Relaxed structures from a DFT study of the aqueous half-reaction [WOCl2(OH)2(H2O)]⁻ + H⁺ + e⁻ ⇌ [WCl2(OH)3(H2O)]⁻

They can include metastable forms and fragments. Learned potentials proposed many of the starting structures.

A dissolved species (2 Cl, 4 H, 4 O and 1 W atoms, charge -1, doublet), relaxed in B3LYP-D4 in a continuum of water:
11
pbc="F F F"
W -0.142 0.82 0.147
Cl -2.133 -0.135 1.237
Cl 1.077 0.893 2.268
O 0.58 -1.488 0.43
O -0.787 0.032 -1.541
O 1.597 0.921 -0.771
O -0.696 2.449 0.114
H 0.651 -1.79 1.35
H 0.001 -2.132 -0.01
H -1.684 -0.336 -1.494
H 1.534 0.766 -1.728

A dissolved species (2 Cl, 2 H, 3 O and 1 W atoms, charge -1, doublet), relaxed in B3LYP-D4 in a continuum of water:
8
pbc="F F F"
W 0.396 0.002 0.082
Cl -1.549 -0.397 1.47
Cl 1.758 0.49 -1.846
O -0.111 -1.636 -0.87
O 1.633 -0.193 1.261
O -0.284 1.831 -0.113
H -0.816 -2.157 -0.451
H -1.028 2.06 0.467

A dissolved species (2 Cl, 4 H, 4 O and 1 W atoms, charge -1, doublet), relaxed in B3LYP-D4 in a continuum of water:
11
pbc="F F F"
W -0.171 0.803 0.007
Cl -2.142 -0.005 1.238
Cl 1.182 0.881 2.045
O 0.438 -1.525 0.331
O -0.944 0.005 -1.62
O 1.506 0.776 -1.031
O -0.64 2.457 -0.053
H 0.45 -1.84 1.249
H -0.143 -2.14 -0.146
H -1.846 -0.338 -1.511
H 2.31 0.926 -0.51

A dissolved species (2 Cl, 4 H, 4 O and 1 W atoms, charge -1, doublet), relaxed in B3LYP-D4 in a continuum of water:
11
pbc="F F F"
W 0.583 0.354 0.459
Cl 0.063 -1.55 1.927
Cl 2.17 -0.969 -0.852
O -0.87 -0.937 -0.997
O -1.168 1.114 0.946
O 0.47 1.609 -1.058
O 1.702 1.119 1.518
H -1.632 0.635 1.652
H -1.793 -0.95 -0.693
H 1.104 1.442 -1.774
H -0.629 -1.868 -1.129

A dissolved species (2 Cl, 4 H, 4 O and 1 W atoms, charge -1, doublet), relaxed in B3LYP-D4 in a continuum of water:
11
pbc="F F F"
W 0.013 0.054 0.092
Cl 0.565 0.569 -2.318
Cl -1.007 -2.208 -0.376
O -0.333 -0.207 1.986
O -1.712 0.701 -0.374
O 1.659 -0.895 0.05
O 0.75 1.774 0.615
H 1.962 -1.499 -0.645
H -0.748 -1.054 2.222
H -2.241 0.44 -1.143
H 1.092 2.324 -0.11

A dissolved species with 12 outer waters (2 Cl, 28 H, 16 O and 1 W atoms, charge -1, doublet), relaxed in B3LYP-D4 in a continuum of water:
47
pbc="F F F"
W 2.033 1.13 0.829
Cl 2.223 -0.751 2.437
Cl 3.734 0.109 -0.656
O 0.765 -0.495 -0.292
O 0.328 1.616 1.688
O 1.403 2.258 -0.648
O 3.167 2.145 1.638
H 0.068 1.204 2.544
H -0.216 -0.458 -0.144
H 1.723 2.119 -1.57
H 1.008 -1.447 -0.13
O -1.879 -0.676 0.305
H -1.627 -1.106 1.164
H -2.34 -1.357 -0.207
O -0.752 3.093 -3.778
H -0.904 3.284 -2.815
H -1.393 2.403 -4.003
O -3.153 2.142 3.332
H -2.907 2.131 2.372
H -3.986 1.651 3.385
O 1.329 -3.129 -0.054
H 2.222 -3.27 0.297
H 1.369 -3.393 -1.011
O -2.159 2.042 0.779
H -1.216 1.979 1.096
H -2.322 1.12 0.488
O -0.869 3.648 -1.124
H -0.015 3.194 -0.899
H -1.52 3.158 -0.577
O -0.859 -1.803 2.569
H -0.846 -2.759 2.317
H 0.075 -1.525 2.481
O 1.593 -0.808 -2.953
H 2.531 -0.767 -2.696
H 1.142 -0.633 -2.096
O -0.896 0.669 4.04
H -1.078 -0.244 3.751
H -1.734 1.158 3.866
O 1.38 -3.57 -2.735
H 0.538 -3.893 -3.092
H 1.402 -2.608 -2.954
O 1.793 2.006 -3.409
H 1.676 1.034 -3.428
H 0.899 2.37 -3.611
O -0.549 -4.342 1.564
H -1.297 -4.637 1.022
H 0.115 -3.995 0.919

A dissolved species with 12 outer waters (2 Cl, 28 H, 16 O and 1 W atoms, charge -1, doublet), relaxed in B3LYP-D4 in a continuum of water:
47
pbc="F F F"
W 1.467 1.125 1.414
Cl 1.781 -0.676 3.107
Cl 3.171 0.068 -0.024
O 0.216 -0.521 0.395
O -0.25 1.592 2.238
O 0.845 2.2 -0.113
O 2.575 2.187 2.215
H -0.746 0.907 2.743
H -0.78 -0.478 0.48
H 1.326 2.129 -0.969
H 0.514 -1.46 0.434
O -2.116 -0.279 3.197
H -1.682 -1.159 3.246
H -2.396 -0.221 2.257
O -3.571 -1.28 -1.771
H -3.268 -2.175 -1.987
H -3.058 -0.685 -2.37
O -0.671 -2.714 3.068
H 0.155 -2.195 2.981
H -0.838 -3.053 2.176
O 1.618 -2.84 0.172
H 1.67 -3.57 0.809
H 2.428 -2.315 0.312
O -2.068 3.549 1.661
H -2.262 3.325 0.734
H -1.386 2.874 1.903
O 1.347 -2.999 -2.602
H 0.667 -3.645 -2.848
H 1.441 -3.087 -1.626
O -2.411 -0.108 0.45
H -2.28 0.786 0.044
H -2.868 -0.628 -0.253
O -1.995 0.526 -3.129
H -2.057 0.748 -4.07
H -1.09 0.138 -2.995
O 1.809 1.942 -2.742
H 1.37 1.057 -2.756
H 1.233 2.511 -3.274
O 0.428 -0.407 -2.433
H 0.739 -1.327 -2.618
H 0.365 -0.369 -1.453
O 5.301 1.627 2.662
H 5.435 0.845 2.106
H 4.356 1.85 2.529
O -1.787 2.213 -0.884
H -1.853 1.779 -1.761
H -0.825 2.214 -0.651
